{"compound": "bare RuO2(110)", "system": "recoil ejection of O from the surface, kick along the outward normal to the O atom, which has 2 O-Ru bonds to the surface and is outermost, 1.18 nm² cell at 0 K", "method": "r2SCAN molecular dynamics", "remark": "not checked against measurements; r2SCAN probably overstates the slab's magnetism", "estimated residual outward kinetic energy of O after escape, for a recoil energy of 6.021 eV [eV]": 0.23, "estimated residual outward kinetic energy of O after escape, for a recoil energy of 8.148 eV [eV]": 2.39}